Computed values

Crystal  Case  Theory  Remark  Initial-state average ICOHP of the back bonds to Ge left unbroken, for surface Si that gains 1 added F neighbours [eV]  Back-bond strength as mean ICOHP after modification, intact Si–Ge bonds of surface Si bonded to 1 added F [eV]
(100) surface of Si₀.₅Ge₀.₅, reconstructed p(2×2) with buckled dimers and initially bare, after adsorbing 0.8 HF per square nanometre  1.23 nm² supercell  r2SCAN+rVV10  from a provisional projection; one random arrangement of the alloy  -5.56  -5.36